optB88-vdW on rev-vdW-DF2 geometries gives an ordered monolayer of the alkyne C6H10 (R-C≡CH → RCC* + ½ H2, R = butyl) on clean TiN(100) (3.2 × 10¹⁴ molecules/cm², 2 per cell) (remark: not checked against measurements; noisy by about 0.05 eV) a WF of the uncoated surface of 3.19 eV. LAK on r2SCAN geometries predicts that an In atom (with a share of the trapped electrons; neighbours O at 2.12, 2.31, 2.34, 2.37 and 2.48 Å; nearest metal In at 2.98 Å; 1.89 Å from the defect) at an O vacancy (charge 0; the missing O was bonded to 3 In; nearest metals In at 1.7 Å, In at 1.9 Å, In at 2.6 Å, Ga at 3.4 Å and Ga at 3.5 Å) in non-crystalline In-Ga oxide of metal composition In:Ga = 1:1 (remark: such values missed their lab check, which had only other elements; a learned potential made the glass) has a ¹¹⁵In quadrupole coupling C_Q (eQV_zz/h) of -276 MHz and an asymmetry η_Q of the quadrupole coupling tensor of 0.23. r2SCAN+rVV10 predicts that the band of the Si-H stretch of SiH bonded to two Si and Sn (one mode per cell) at the reacting site after the step SiH4(g) → SiH3* + H* (at the two atoms of one dimer (bare Si and bare Sn)) on clean Si(001)-2×1 (2.4 nm² cell) (remark: not checked against measurements; this method's intensities are noisy on Si and Ge, and weak ones by twofold or more; the product may have lower forms) has a per-cell infrared absorption intensity for light polarized normal to the surface of 8.2 km/mol. PBEsol predicts that polar orthorhombic (Pca21) HfO2 with Y on 6.25% of the cation sites, Gd on 6.25% of the cation sites and compensating vacancies on 3.12% of the O sites (stress-free, one quasi-random Hf28Y2Gd2O62 cell, single domain, axis 1 the long one and 3 along the polarization as counted from fluorite) (remark: not checked against measurements) has a piezoelectric constant e33 of -0.76 C/m2, a piezoelectric constant e31 of -0.31 C/m2, a piezoelectric constant e32 of -1.05 C/m2, a piezoelectric constant e15 of 0.16 C/m2 and a piezoelectric constant e24 of 0.67 C/m2. HISS gives a substitutional Si impurity at the N site (SiN) in aluminum nitride (AlN) (spin-polarized, total moment 3 μB at charge state +2 and 2 μB at charge state +1) (remark: the spin is unsure; this method missed its lab check) a (2+/+) level relative to the valence band maximum of 2.08 eV and a (2+/+) level's depth below the conduction band minimum of 4.54 eV. ωB97M-V//ωB97X-D3(BJ) gives the ion-pair process e⁻ + AlH3(OH2) → [AlH3]⁻ + [H2O]⁺ + e⁻ (gas phase) (remark: not checked against measurements) a 0 K thermochemical threshold energy of 12.97 eV. LAK on r2SCAN geometries gives an O atom (bonded to 1 In and 3 Zn; 3.04 Å from the defect) at an O vacancy holding one H (charge +1; as H on metal; the missing O was bonded to 1 In, 1 Ga and 1 Zn; nearest metals Ga at 1.8 Å, Zn at 2.0 Å, In at 2.5 Å, Zn at 3.3 Å and In at 3.8 Å) in a-In–Ga–Zn–O with cation ratio In:Ga:Zn = 5:1:6 (remark: such values missed their lab check; a learned potential made the glass) a ¹⁷O quadrupole coupling C_Q (eQV_zz/h) of 1.28 MHz. ωB97M-V//ωB97X-D3(BJ) gives the homogeneous gas reaction in which PtCl2(CO)2 and BH3 swap ligands to yield PtHCl(CO)2 and BH2Cl an Eckart-barrier tunneling enhancement factor at the highest saddle point at 100 °C of 1, an Eckart-barrier tunneling enhancement factor at the highest saddle point at 200 °C of 1, an Eckart-barrier tunneling enhancement factor at the highest saddle point at 300 °C of 1 and an Eckart-barrier tunneling enhancement factor at the highest saddle point at 400 °C of 1. PBEsol predicts that polar orthorhombic (Pca21) HfO2 with Mg on 3.12% of the cation sites and compensating vacancies on 1.56% of the O sites (coherent with the (001) plane of the polar phase at -3% biaxial strain, in its own most stable orientation, one SQS supercell (Hf31MgO63)) (remark: not checked against measurements) has an energy referenced to the polar Pca21 film of -60.4 meV per formula unit. transition-state theory on r2SCAN+rVV10 predicts that the reaction SiH2(NEt2)2 → SiH(NEt2)2* + H* (SiH2(NEt2)2 = bis(diethylamino)silane) at a full inhibitor layer of (dimethylamino)trimethylsilane (bound by SiMe3(NMe2) → SiC5H14N* + ½ H2; 2.0 per nm²), less one molecule per cell, on clean Mo(110) (supercell area 1.54 nm², p_gas = 10 Pa) (remark: not checked against measurements; assumes that the H is carried off; with estimated vibrations) has a log10(net TOF / s⁻¹) at 150 °C, without competing reactions of 4.3, a log10(net TOF / s⁻¹) at 250 °C, without competing reactions of 4.2 and a log10(net TOF / s⁻¹) at 350 °C, without competing reactions of 4.2. r2SCAN predicts that an interstitial Ni atom (Ni(i)) in aluminum arsenide (AlAs) (electrically neutral) has an interatomic separation r(Ni-As) for the 3 As atoms closest to Ni of 2.38 Å, a force constant k of the Ni–As stretch (3 nearest As atoms) of 3.8 eV/Å², an interatomic separation r(Ni-Al) for the 3 Al atoms closest to Ni of 2.45 Å and a force constant k of the Ni–Al stretch (3 nearest Al atoms) of 2.2 eV/Å². r2SCAN+rVV10 gives a nonpolar o-phase (Pbcn) Hf0.5Zr0.5O2 (011) film with 3 layers of metal ions and vacuum on both sides (indexed with a = 4.9 Å, b = 5.7 Å, c = 5.2 Å, alternating Hf/Zr layers, no adsorbates) (remark: not checked against measurements; it may have no barrier to the lower form; only metastable; the k-mesh can miss a band edge) an ionisation potential referenced to the higher of the two faces' vacuum levels of 7.02 eV, an ionization energy of the surface with the lower vacuum level of 6.59 eV, an electron affinity of the surface with the higher vacuum level of 3.12 eV, an electron affinity (EA) on the lower-vacuum-level side of 2.69 eV and a calculated E_g (counting any surface states) of 3.90 eV. r2SCAN-D4//PBE0-D3(BJ) predicts that the gas-phase reaction AsH2(SiMe3) → AsH + SiHMe3 (remark: not checked against measurements) has a reaction enthalpy change, ΔH_rxn (298 K) of 187.3 kJ/mol. B3LYP-D4/C-PCM predicts that the first transition state (TS1) in the aqueous reaction of F⁻ with Ga(OH)2(H2O)-NHGa(OH)2(H2O) (GaN model cluster, Ga-N scission) (3 further explicit waters, etchant at 1 mol/L, a path on which the metal first binds the new group; at this point: Ga-F forms) has a d(Ga–N) for the bond to the leaving group of 1.954 Å, an imaginary-mode frequency ν_i (magnitude) of 117 cm-1, a length of the partially formed Ga-F bond of 2.564 Å and an angle between the incoming and leaving groups at the reaction center of 75 degrees. r2SCAN+rVV10//rev-vdW-DF2 predicts that Al(CH3CH(CH2)CH3)3 adsorbed on Al/Rh-terminated RhAl(110) (remark: the same calculation in rev-vdW-DF2 missed its lab check; some starts fell apart, so it may be short-lived) has an adsorption energy (negative values indicate binding) of -2.06 eV and a formation energy E_f with respect to solid aluminum and gaseous CH4 and H2 of 6.71 eV. PBEsol (partly with r2SCAN force constants) + T-matrix and Boltzmann transport predicts that a substitutional Fe impurity at the B site (FeB) in c-boron nitride ([defect] = 1×10²⁰ cm⁻³, q = +1, ignoring scattering from mobile carriers) (remark: the same calculation in r2SCAN missed its lab check on dopants that give free carriers; the defect's scattering is probably a little low; from a small supercell, whose images affect the defect strongly) has a phonon thermal conductivity at 200 K of 593 W m-1 K-1, a phonon thermal conductivity at 400 K of 331 W m-1 K-1 and a phonon thermal conductivity at 600 K of 275 W m-1 K-1. r2SCAN+rVV10 predicts that an N atom (bonded to 2 C and Hf; one of 2 alike) of intact adsorbed Hf(NMe2)4 on bare TiSi2 (001) substrate (C54 phase) (θ = 0.64 nm⁻²) (remark: the thin slab distorts; the surface is metastable, as it has a lower form) has a d(N–C) of 1.45 Å, a d(N–Hf) of 2.06 Å and a height relative to the topmost heavy atom of the surface before adsorption of 3.6 Å. ωB97M-V//ωB97X-D3(BJ) gives gaseous ZrH2⁻ (doublet, anion of: zirconium dihydride) an E_el(quartet) − E_el(doublet) of 0.21 eV. r2SCAN+rVV10 gives polar orthorhombic (Pca21) Hf0.5Zr0.5O2 with Al on 6.25% of the cation sites and compensating vacancies on 1.56% of the O sites ((001) film, -1% biaxial strain, Hf15Zr15Al2O63 SQS cell, homogeneous polarization switching via Pbcm with O crossing the cation planes) (remark: this method missed its lab check; real films switch at far lower fields) an intrinsic switching field from the maximum slope of the energy path, forward of 17.4 MV/cm and a backward intrinsic coercive field (maximum-slope estimate from the switching path) of 13.8 MV/cm. HSE06-D3(BJ)//r2SCAN+rVV10 predicts that the etch step (*Ge)3GeCl + H2O(g) + H2O(g) → (*Ge)3Ge(OH) + HCl(g) + H2O(g) (H2O replacing Cl, with a second H2O as the proton's relay) on Ge(111):Cl (1 Cl per top Ge) (simulation cell of 1.25 nm²) (remark: its k-points omit Γ, so the gap may be too wide) has a calculated energy gap E_g of the thin slab with its surface states prior to the reaction of 1.72 eV, a slab valence band maximum (VBM) including surface states, relative to vacuum, before reaction of -6.53 eV, a vacuum-aligned LUMO level of the starting slab of -4.81 eV, a calculated thin-slab energy gap at the reaction saddle point, taking surface states into account of 1.72 eV, a calculated E_g (thin slab with surface states, after the step, any gaseous product desorbed) of 1.73 eV and a slab HOMO energy vs. vacuum after reaction, with any gas-phase product removed of -6.48 eV. HSE06 on r2SCAN geometries predicts that a Ga atom (neighbours O at 1.83, 1.83, 1.88 and 1.90 Å; nearest metal Ga at 2.99 Å; 2.45 Å from the defect) at interstitial H (charge 0; as unbonded H; nearest metals Ga at 2.4 Å, Ga at 2.4 Å, Ga at 2.5 Å, Ga at 2.7 Å and Ga at 3.0 Å) in amorphous Ga2O3 (remark: a learned potential made the glass; this method's Ga and In couplings were 30 to 70% too small in two measured radicals; the isotropic part lacks core polarization; this form is never the stable one in HSE06) has a ⁶⁹Ga isotropic hyperfine coupling constant of -48.6 MHz, a principal value of A(⁶⁹Ga) with the smallest magnitude of -47.3 MHz, an intermediate-magnitude principal component of the gallium-69 hyperfine interaction of -49.0 MHz and a principal ⁶⁹Ga HFCC (largest in magnitude) of -49.3 MHz. r2SCAN gives a free-standing [100] nanowire (d = 0.55 nm) of aluminum (Al) in Fm-3m, #225 (6-atom repeat unit) a broken-bond fraction of the ideal bulk-truncated structure (bulk bonds ≤ 3.38 Å) of 50 % and a ratio of undercoordinated to total atoms N_uc/N_tot for the ideal bulk truncation of 100 %. r2SCAN-D4//ωB97X-D3(BJ) predicts that the gas-phase dissociation TMDSO → CH3SiHOSiH(CH3)2 + CH3 (parent molecule: 1,1,3,3-tetramethyldisiloxane) (remark: not checked against measurements) has a BDE at 0 K of 3.65 eV. r2SCAN+rVV10 gives the reaction Si-N + HF → Si-F + H-N of one molecule with one Si-N bond in hydrogenated amorphous silicon carbonitride (a-SiCN:H, 21 at.% H, Si46N32C26H28 cell) (at one Si–N bond (1.81 Å) chosen for its low-lying transition state, where the attacked Si has 2 N and 2 C neighbors and the leaving N has 3 Si, at 95° and 130° to the bond) (remark: barely checked against measurements; the glass is a bond-switching model; this glass's gap and easiest reactions may be those of defects; probably about 0.2 eV too low, to judge by coupled cluster on molecules; the highest of 2 saddles) a barrier height ΔE‡ relative to the infinitely separated molecule and glass of -0.19 eV and a reaction barrier measured from the molecule's most stable state beside the bond of 0.11 eV.